Computed values

Formula & Symmetry & Method & Result \\
\hline
RuTiCa2O6 & No. 14 & DFT (r2SCAN) & local magnetic moment on Ti -0.06 μ_B; local magnetic moment on Ru 1.13 μ_B \\
Cu3Rh2Ni4 & No. 12 & DFT (r2SCAN) & local magnetic moment on Rh 0.71 μ_B \\
FeHf2Si & No. 63 & DFT (r2SCAN) & local magnetic moment on Fe 1.40 μ_B \\
1T-CrSe2 & - & r²SCAN+rVV10 & local magnetic moment on Cr 2.65 μ_B; local magnetic moment on Se -0.22 μ_B \\
FeNb4Se8 & P63/mmc & DFT (r2SCAN) & local magnetic moment on Fe 3.24 μ_B \\
Pt9Mn2Ta & No. 123 & DFT (r2SCAN) & local magnetic moment on Mn 4.15 μ_B \\
Cu3Ba2O4Cl2 & No. 139 & DFT (r2SCAN) & local magnetic moment on O 0.08 μ_B \\
NpB3F12 & No. 176 & r²SCAN+U & local magnetic moment on Np 3.57 μ_B \\
Ga3RhZr3Ge2 & No. 189 & DFT (r2SCAN) & local magnetic moment on Zr 0.09 μ_B \\
PdRhFe6 & No. 65 & DFT (r2SCAN) & local magnetic moment on Rh 1.00 μ_B; local magnetic moment on Pd 0.53 μ_B \\
FeCoCa2O6 & No. 2 & r²SCAN+U & local magnetic moment on Co 2.68 μ_B; local magnetic moment on Fe 3.13 μ_B \\
AmBaO3 & No. 74 & DFT (r2SCAN) & local magnetic moment on Am 4.60 μ_B \\